First-principles data

HSE run on TaNb2Sb3 (Imm2), at 3 GPa finished: computed bandgap energy = 0.0 eV
GGA-PBEsol run on GeSi3 (Cc), -1.5% uniaxial strain along [100] finished: computed bandgap energy = 0.0 eV
MACE-MPA-0 (machine-learned potential) run on TiSiC₂ (#186) finished: formation enthalpy = -0.1 eV atom⁻¹
GGA-PBEsol run on Cu₂HgTiSe₄ (#121) (remark: without LO-TO splitting) finished: ω_max(Γ) = 323 1/cm